P substituting for Se in trigonal Se (space group P3221) (1 in 27) was studied in PBE+D3(BJ) (remark: doubtful: it relaxed to a cell whose proportions differ from the given one's by over 8%), where its substitution energy equals 0.50 eV.